Calculated properties

DFT-r2SCAN gives orthorhombic CaZrO3 [Pnma] (element: O) an average screening-induced shift of the oxygen 1s level of 1.58 eV.
DFT-r2SCAN gives Ba$_{3}$Sc$_{2}$WO$_{9}$ [P-3m1, No. 164] (element: O) an average screening-induced shift of the oxygen 1s level of 1.33 eV.